DFT results

MS2 gives α-quartz silica (P3221) (remark: doubtful: it includes the strain energy of another functional's geometry) a formation energy of -2.91 eV/atom. In the lab, it shows a formation enthalpy of -910.94 kJ/mol (alpha quartz).
WC predicts that the (0001) surface of Ni3Sn (P63/mmc) (6.3 Å film) (remark: doubtful) has a density of states within about 0.2 eV of the Fermi level of 1.055 states/eV per atom.
rVV10 predicts that the Ir-Pd compound IrPd3 (P-3m1) has a density of states within about 0.2 eV of the Fermi level of 1.632 states/eV per atom and a mean Fermi velocity of 2.524 10⁵ m/s.
r2SCAN+D3(BJ) gives Th2SiGeO8 (I-4m2) a volume of 13.9 Å³/atom.
PET-MAD-S 1.6 (machine-learned potential) predicts that the (100) surface of Ag-Cu-Pd-Sn compound AgCuPdSn (Pmn21) (4.5 Å thick layer) has a surface energy of 0.93 J/m2.
DFT-r2SCAN gives the (001) B20 nickel monosilicide surface (11.3 Å thick layer) (remark: doubtful: it includes the strain energy of another functional's geometry) a surface energy of 0.98 J/m2.
PBE+D3(BJ) predicts that neutral interstitial Sb in BiSbTe2 (P3m1) (supercell of 36 atoms) has a largest shift of a host atom of 2.459 Å.
DFT-r2SCAN predicts that a neutral Al monovacancy in aluminum antimonide (AlSb) (P3m1) (in-plane strain: -0.75% biaxial, plane: (0001), cell size: 36 atoms, μ_Al at the Al-rich limit) (remark: doubtful: it includes the strain energy of another functional's geometry) has a formation energy of 2.83 eV.
PBE+D3(BJ) gives a sheet of TiSSe (P3m1) (2 layers) a cleavage energy of 0.56 J/m2.
DFT-PBE predicts that AlGaIn2N6Sc2 (Cm) has an energy of mixing from In2Ga3AlN6 and In2Sc3AlN6 in the Cm structure of 8.621 meV/atom.
DFT (LDA) predicts that Al substituting for Si (6-fold site) in gamma-Si3N4 (Fd-3m) (1 in 12) (remark: doubtful: it includes the strain energy of another functional's geometry) has a substitution energy of 1.49 eV.
PBE0@PBE predicts that the (001) surface of lithium nitride hydride (Li4NH) (I41/a) (9.8 Å thick layer) has an ionization potential of 3.59 eV.
DFT-PBEsol gives C14 Al2Hf a formation energy of -0.45 eV/atom.
DFT-PBEsol predicts that O4SiSn (I41md) has a formation energy of -2.17 eV/atom.
DFT-r2SCAN gives the (001) surface of SrSi2 (P4132) (9.7 Å film) a work function of 3.58 eV.
DFT (LDA) predicts that a neutral N vacancy in HfZrN2 (P-6m2) (36-atom cell) has a density of states within about 0.4 eV of the Fermi level of 0.283 states/eV per atom.